LuInS2 (R-3m) was studied in r²SCAN, where its magnetic moment equals 0.00 Bohr magnetons per atom.
Within r2SCANh, Li5Lu5Mg2O12 (I-4m2) is found to have a magnetic moment of 0.00 Bohr magnetons per atom.
Ni5PdSbTe2 (I4mm) was studied in r²SCAN, where its magnetic moment equals 0.00 Bohr magnetons per atom.
NbFeAs (Pnma) was studied in r²SCAN, where its magnetic moment equals 0.00 Bohr magnetons per atom.
CuNbI6 (P1) was studied in r2SCAN+rVV10, where its magnetic moment equals 0.00 Bohr magnetons per atom.
thallium(I) iodide (TlI) (P63/mmc) was studied in r2SCAN+rVV10, where its magnetic moment equals 0.00 Bohr magnetons per atom.
LiCuSc2S4 (P2/m) was studied in r²SCAN, where its magnetic moment equals 0.00 Bohr magnetons per atom.
Within GGA-PBE, ScMnCo4 (F-43m) is found to have a magnetic moment of 1.54 Bohr magnetons per atom.